{"compound": "Zr2N2O", "space_group": "#71", "system": "Zr-site vanadium, (100) biaxial strain ε_∥ = +3% (ordered-cell indexing), 25% V", "method": "PBEsol+SOC", "net spin moment of the cell [μB]": 1, "largest spin moment on one atom [μB]": 0.899, "largest orbital moment on one atom, in size [μB]": 0.022}
{"compound": "Al7Ag2La2Sr", "space_group": "#12", "system": "neutral vacancy on the La sublattice, 36-atom supercell, elemental reference states", "method": "OFR2", "remark": "doubtful: it includes the strain energy of another functional's geometry", "formation energy [eV]": 2.69}
{"compound": "ZnCdHg4Se2Te4", "space_group": "C2", "method": "AM05", "mean electron effective mass [m_e]": 0.29}
{"compound": "MoTa3", "space_group": "#51", "system": "neutral vacancy on the Ta sublattice (site 2 of 3), supercell of 32 atoms", "method": "r²SCAN", "largest shift of a host atom [Å]": 0.154}
{"compound": "Al2GaCu5", "space_group": "#139", "system": "(100) surface plane, 6.3 Å slab", "method": "HSE", "remark": "doubtful", "work function [eV]": 4.59}
{"compound": "AlBa2LiS4", "space_group": "#11", "system": "(100) surface plane, 13.7 Å slab", "method": "HSE", "surface energy [J/m2]": 0.60}
{"compound": "Ga2CuPd3", "space_group": "#123", "method": "HSE", "density of states within about 0.4 eV of the Fermi level [states/eV per atom]": 0.277}
{"compound": "Ir4Pt2AlCo5", "space_group": "I4/mmm", "method": "r²SCAN", "remark": "doubtful", "formation energy [eV/atom]": -0.15}
{"compound": "Ba5Sn2Bi", "space_group": "I4/mcm", "system": "neutral Bi vacancy, 32-atom cell", "method": "r²SCAN", "density of states within about 0.4 eV of the Fermi level [states/eV per atom]": 0.553}
{"compound": "Pt2CuCa7O12", "space_group": "#5", "system": "O-site N (site 3 of 6), 1 of 24 replaced", "method": "WC", "net spin moment of the cell [μB]": 2.999, "largest spin moment on one atom [μB]": 0.691}
{"compound": "Ac2MgO4", "space_group": "#139", "system": "(100) surface plane, 9.8 Å slab", "method": "LDA", "remark": "doubtful: it includes the strain energy of another functional's geometry", "surface energy [J/m2]": 1.31}
{"compound": "Pt3LaSb", "space_group": "#107", "method": "GGA-PBEsol", "volume [Å³/atom]": 20.5}